DFT results

O vacancy near the HfO2/SiO2/Si0.75Ge0.25(001) interface (Si0.75Ge0.25 strained to Si), 2.6 Å into the amorphous SiO2 from interface 1, the upper (001) face of Si0.75Ge0.25 against SiO2, total charge 0, reaction: among the atoms of Si-Si + a free H atom, a step that breaks Si-H and forms Si-Si and Si-H
functional: r2SCAN
remark: one path at one site in one model; the start was held apart, and is no minimum; not checked against measurements
ΔE_IS vs. the neutral site and an isolated H atom: -0.67 eV

model 4 of an O vacancy near the interface of SiO2 on polar 4H-SiC faces, 3.3 Å into the amorphous SiO2 from interface 1, the Si face, (0001), of 4H-SiC against SiO2, total charge 0, reaction: Si-Si + a free H atom → Si• + H-Si, or a bridge of H
functional: HISS
remark: one path at one site in one model; may include a change elsewhere in the stack; the start is hardly a minimum; not checked against measurements
ΔE_IS vs. the neutral site and an isolated H atom: 0.03 eV